First-principles data

When tetragonal (P42/nmc) HfO2 co-doped with La on 3.12% and Gd on 3.12% of the cation sites, with compensating vacancies on 1.56% of the O sites (zero pressure, one Hf30LaGdO63 SQS) is calculated with r2SCAN+rVV10 (remark: not checked against measurements; the tetragonal cell is distorted, and is tetragonal only on average), the B_VRH is 153 GPa and the isotropic aggregate shear modulus, (GV + GR)/2 is 43 GPa.

We ran ωB97X-D3(BJ) on gaseous YCl2(NEtMe) (name: dichloro(ethylmethylamido)yttrium) and found that its zero point energy (ZPE) is 3.058 eV.

When the gas-phase reaction GeH3(iPr) → GeH2 + C3H8 is calculated with PBE0-D3(BJ) (remark: not checked against measurements), the reaction enthalpy change, ΔH_rxn (298 K) is 138.4 kJ mol⁻¹ and the ΔrS(298 K, 1 bar) is 150 J/(mol K).

When Si(OEt)4 adsorbed on fluorinated monoclinic HfO2(-111), with 18.3 F per nm² (not dissociated, surface concentration 0.76E14 cm-2) is calculated with r2SCAN+rVV10 (remark: the surface is metastable, as it has a lower form; a bond of the surface opens), the surface deformation energy is 2.03 eV, the adsorbate strain energy (distortion/interaction analysis) is 0.55 eV, the interaction energy between the deformed adsorbate and the deformed surface is -4.41 eV and the nonlocal correlation contribution to the adsorption energy (dispersion) is -0.36 eV.